fluorinated monoclinic ZrO2(-111), with 18.0 F per nm², reaction ZrBr2* + 2 F* → Zr vacancy + ZrF2Br2(g) at a top Zr atom (originally bonded to 6 F; already out on the surface, 6.4 Å from its lattice site), in a rebuilt form of the surface, 1.33 nm² cell by RPBE//r2SCAN+rVV10 (remark: not checked against measurements; the surface has many rebuilt forms, and lower ones may exist; the surface is metastable, as it has a lower form) => etch product desorption energy 0.95 eV